We ran PET-MAD-S 1.6 (machine-learned potential) on ordered InP$_{0.8}$As$_{0.2}$ (R-3m, #166) (remark: without LO-TO splitting) and found that its ω$_{max}$(Γ) is 256 1/cm.

When Mn2Ga3 (P4/m) is calculated with PBEsol (remark: without LO-TO splitting), the ω$_{max}$(Γ) is 264 1/cm.

We ran PET-OMat-S (machine-learned potential) on Al$_{3}$Co$_{4}$Fe (P4/mmm, #123) (remark: without LO-TO splitting) and found that its ω$_{max}$(Γ) is 385 1/cm.

We ran PBEsol on Al$_{2}$InP$_{2}$As (I-4m2, #119) (remark: without LO-TO splitting) and found that its ω$_{max}$(Γ) is 419 1/cm.

When Au6AgSn8 (R-3) is calculated with PET-OMat-S (machine-learned potential) (remark: without LO-TO splitting), the ω$_{max}$(Γ) is 142 1/cm.

When Pt$_{2}$ZrSi$_{2}$ (P4/nmm, #129) is calculated with PET-OMat-S (machine-learned potential) (remark: without LO-TO splitting), the ω$_{max}$(Γ) is 442 1/cm.

When AuPt$_{2}$Ba$_{6}$ (P-31m, #162) is calculated with PBEsol (remark: without LO-TO splitting), the ω$_{max}$(Γ) is 103 1/cm.

We ran PBEsol on AlNi$_{3}$Ta$_{2}$ (P6$_{3}$/mmc, #194) (remark: without LO-TO splitting) and found that its ω$_{max}$(Γ) is 436 1/cm.

We ran MACE-MPA-0 (machine-learned potential) on Cs2TlAs (Amm2) (remark: without LO-TO splitting) and found that its ω$_{max}$(Γ) is 122 1/cm.

We ran PBEsol on Al$_{2}$Cu$_{4}$AgNi (R3m, #160) (remark: without LO-TO splitting) and found that its ω$_{max}$(Γ) is 307 1/cm.

We ran PET-OMat-S (machine-learned potential) on ZnInScSe$_{3}$ (Cmcm, #63) (remark: without LO-TO splitting) and found that its ω$_{max}$(Γ) is 251 1/cm.

We ran PBEsol on In$_{2}$Ni$_{2}$Ca (C2/m, #12) (remark: without LO-TO splitting) and found that its ω$_{max}$(Γ) is 248 1/cm.

When Au$_{2}$RbPSe$_{4}$ (I222, #23) is calculated with PET-OMAD-S (machine-learned potential) (remark: without LO-TO splitting), the ω$_{max}$(Γ) is 405 1/cm.

When Ir$_{2}$ZrSi (Cmcm, #63) is calculated with PBEsol (remark: without LO-TO splitting), the ω$_{max}$(Γ) is 409 1/cm.

We ran PBEsol on Ti4AuIn3 (P4/mmm) (remark: without LO-TO splitting) and found that its ω$_{max}$(Γ) is 240 1/cm.

When Al$_{3}$CoTa$_{2}$ (P6$_{3}$/mmc, #194) is calculated with r²SCAN (remark: without LO-TO splitting), the ω$_{max}$(Γ) is 556 1/cm.

When Sn$_{4}$AgSe$_{5}$ (I4/m, #87) is calculated with PBEsol (remark: without LO-TO splitting), the ω$_{max}$(Γ) is 133 1/cm.

We ran PBEsol on Ga$_{2}$Zr$_{2}$Hf (P4/mbm, #127) (remark: without LO-TO splitting) and found that its ω$_{max}$(Γ) is 264 1/cm.

We ran PBEsol on InCu$_{3}$Au (Imma, #74) (remark: without LO-TO splitting) and found that its ω$_{max}$(Γ) is 238 1/cm.

When Sc$_{6}$As$_{2}$S (C2/m, #12) is calculated with PET-OMAD-S (machine-learned potential) (remark: without LO-TO splitting), the ω$_{max}$(Γ) is 388 1/cm.

When Al$_{3}$Sc$_{5}$ (P4/mmm, #123) is calculated with PET-OMAD-S (machine-learned potential) (remark: without LO-TO splitting), the ω$_{max}$(Γ) is 287 1/cm.

When AgCoTi$_{4}$ (P4/mmm, #123) is calculated with PBEsol (remark: without LO-TO splitting), the ω$_{max}$(Γ) is 328 1/cm.

When Y2AsSb (P63/mmc) is calculated with PET-MAD-S 1.6 (machine-learned potential) (remark: without LO-TO splitting), the ω$_{max}$(Γ) is 202 1/cm.

We ran MEAM (force field) on Ni$_{5}$Cr (P4/mmm, #123) (remark: without LO-TO splitting) and found that its ω$_{max}$(Γ) is 309 1/cm.